Computed values

* Ca2PF (R-3m, #166): PBE heat of formation -2.02 eV atom⁻¹